{"formula": "Z-phase CrNNb", "case": "substitutional manganese on the chromium site (Mn_Cr), substituted fraction x = 1/8", "xc": "PBEsol", "remark": "doubtful", "density of states within about 0.4 eV of the Fermi level [states/eV per atom]": 0.461}
{"formula": "CGe5", "sg": "I-4m2", "case": "substitutional aluminum on the carbon site (Al_C), substituted fraction x = 1/5", "xc": "r2SCAN", "density of states within about 0.4 eV of the Fermi level [states/eV per atom]": 0.138}
{"formula": "CrMnO4 (chromium manganese oxide)", "sg": "Cmmm", "case": "substitutional nitrogen on the oxygen site (N_O) (next to 1 Cr and 2 Mn), substituted fraction x = 1/16", "xc": "PBEsol", "density of states within about 0.4 eV of the Fermi level [states/eV per atom]": 0.405, "spin polarisation near the Fermi level [%]": -63.65, "net spin moment of the cell [μB]": 2.957, "largest spin moment on one atom [μB]": 2.089}
{"formula": "Mo2Pt4NiSi5", "sg": "Pm", "case": "Sb substituting for Si (site 5 of 5), 1 in 10", "xc": "r2SCAN", "density of states within about 0.4 eV of the Fermi level [states/eV per atom]": 0.418}